DFT results

| crystal | symmetry | case | method | MFA Curie temperature from disordered spin configurations [K] |
|---|---|---|---|---|
| RuNbO4 | I41md | transition: Curie | r²SCAN disordered spins | 83 |
| MnCoAl₂ | P4/mmm, tetragonal | transition: Curie | r²SCAN disordered spins | 580 |
| B2 zirconium cobalt | Pm3̄m, cubic | transition: Curie | r²SCAN disordered spins | 733 |